According to B2GP-PLYP-D3(BJ)//ωB97X-D3(BJ), the gas-phase dissociative ionization e⁻ + SiEt(NMe2)2 → SiEt(NMe2) + NMe2⁺ + 2 e⁻ (remark: not checked against measurements; a ground state's spin is unsure; the ion is taken intact, though it has a lower isomer) has a minimum energy thermochemically required for the reaction at 0 K of 11.09 eV.